| formula | space group | case | method | remark | highest zone-center phonon [cm⁻¹] |
|---|---|---|---|---|---|
| SrMgPd2Hg | No. 119 | - | PET-MAD-S 1.6 (machine-learned potential) | without LO-TO splitting | 225 |
| CaTiIrGa | F-43m | - | PET-OMAD-S (machine-learned potential) | without LO-TO splitting | 270 |
| Ni3In2 | P-3m1 | - | GGA-PBEsol | without LO-TO splitting | 237 |
| Ba2RuHgN | P4/mmm | - | DFT-LDA | without LO-TO splitting | 745 |
| TaNiGa | No. 189 | - | SevenNet-l3i5 (machine-learned potential) | doubtful: it relaxed to a cell whose proportions differ from the given one's by over 8%; without LO-TO splitting | 259 |
| Re3SnS4Te4 | No. 160 | - | MACE-MPA-0 (machine-learned potential) | without LO-TO splitting | 365 |
| LaSb (lanthanum monoantimonide) | No. 123 | on the lattice of PuSb | PET-OMat-S (machine-learned potential) | without LO-TO splitting | 182 |
| Zr2TiSe6 | No. 162 | - | GFN1-xTB (tight binding) | doubtful: it relaxed to a cell whose proportions differ from the given one's by over 8%; without LO-TO splitting | 231 |
| Mg4Sc2N | No. 139 | - | PET-OMat-S (machine-learned potential) | without LO-TO splitting | 595 |
| RuPdP | No. 216 | - | HSE06 hybrid DFT | without LO-TO splitting | 328 |
| SrTiF6 (strontium fluorotitanate) | No. 166 | - | r2SCAN meta-GGA | without LO-TO splitting | 633 |
| TiAlO3 | No. 160 | - | SevenNet-0+D3(BJ) (machine-learned potential) | without LO-TO splitting | 803 |